First-principles data

Ta2W3 in P4/mmm, V substituting for W (site 3 of 4), 1 in 24 | DFT (PBEsol) | ΔE_sub 0.1 eV
Sc4InSnC2 in P-6m2, Ta substituting for Sc (site 1 of 2), 1 in 16 | r2SCAN meta-GGA (remark: doubtful) | ΔE_sub 0.2 eV
orthorhombic strontium tetraborate in #31, F at the O position (FO) (site 3 of 4), 1 out of 28 | r2SCAN meta-GGA (remark: doubtful: the cell isn't fully relaxed) | ΔE_sub 3.9 eV
orthorhombic ordered NbAs0.25P0.75 in #25, Mo at the Nb position (MoNb) (site 1 of 6), 1 out of 16 | BEEF-vdW | ΔE_sub 0.7 eV
orthorhombic Mg2Zn3Ga4 in #69, In at the Ga position (InGa), 1 out of 16 | BEEF-vdW (remark: doubtful: it includes the strain energy of another functional's geometry) | ΔE_sub 0.2 eV
monoclinic LaAgSeTe in #14, I at the Te position (ITe), 1 out of 8 | DFT (PBEsol) | ΔE_sub 0.4 eV
rhombohedral MnNiF6 in #148, Sn at the Mn position (SnMn), 1 out of 4 | r2SCAN meta-GGA | ΔE_sub 0.0 eV
tetragonal VPd2Ag in #123, Pt at the Pd position (Pt(Pd)), 1 out of 16 | AM05 (remark: doubtful: it includes the strain energy of another functional's geometry) | ΔE_sub -0.4 eV
monoclinic Mg2ZrTiN4 in #10, Ta at the Zr position (TaZr), 1 out of 4 | optB86b-vdW (remark: doubtful: it includes the strain energy of another functional's geometry) | ΔE_sub 0.6 eV
SrCoGa5 in P4/mmm, La substituting for Sr, 1 in 4 | DFT (PBEsol) | ΔE_sub -1.2 eV
monoclinic Au5Ga2Ge2 in #12, Cd at the Ga position (CdGa), 1 out of 6 | r²SCAN+SOC (remark: doubtful: it includes the strain energy of another functional's geometry) | ΔE_sub -0.1 eV
rhombohedral LaCu3S3 in #148, Se at the S position (SeS), 1 out of 12 | HSE06 hybrid DFT | ΔE_sub 0.2 eV
tetragonal ZnIn2SnAs4 in #121, Ga at the Zn position (GaZn), 1 out of 4 | MACE-MPA-0+D3(BJ) (machine-learned potential) | ΔE_sub 0.2 eV
trigonal ZrSn2S3Se3 in #156, As at the S position (AsS) (site 3 of 3), 1 out of 12 | r²SCAN-L (remark: doubtful: it includes the strain energy of another functional's geometry) | ΔE_sub 1.9 eV
orthorhombic Sr3GeO in #74, Si at the Ge position (SiGe), 1 out of 8 | HSE06 hybrid DFT (remark: doubtful: it includes the strain energy of another functional's geometry) | ΔE_sub 0.5 eV
hexagonal CaCuAs in #194, Ge at the As position (GeAs), 1 out of 8 | HSE06 hybrid DFT (remark: doubtful) | ΔE_sub 1.5 eV
orthorhombic CaIrPtSi2 in #67, Ru at the Ir position (RuIr), 1 out of 6 | MACE-MPA-0 (machine-learned potential) | ΔE_sub 0.4 eV
InGa4P2Sb3 in Cm, Si substituting for Ga (next to 1 P and 3 Sb), 1 in 12 | DFT (PBEsol) | ΔE_sub 1.1 eV
pyrochlore Sc2Si2O7 in Fd-3m, La substituting for Sc, 1 in 8 | DFT (PBEsol) | ΔE_sub 1.4 eV
rhombohedral BaBiO3 in R-3, Re substituting for Bi (site 1 of 2), 1 in 6 | HSE06 hybrid DFT (remark: doubtful) | ΔE_sub -4.0 eV
Cs2AcYS4 in P2/m, Br substituting for S (next to 2 Ac and 1 Y), 1 in 16 | HSE06 hybrid DFT (remark: doubtful: it includes the strain energy of another functional's geometry) | ΔE_sub 1.1 eV
orthorhombic Sr5Au2Ag in #69, In at the Au position (InAu), 1 out of 8 | r2SCAN meta-GGA | ΔE_sub 1.0 eV
cubic Cs2NpBr6 in #225, K at the Cs position (KCs), 1 out of 8 | DFT (PBEsol) (remark: doubtful) | ΔE_sub 0.5 eV
WSnS2Te2 in Cm, Sb substituting for Te (9-fold site), 1 in 12 | r²SCAN+rVV10+SOC (remark: doubtful: it includes the strain energy of another functional's geometry) | ΔE_sub 0.3 eV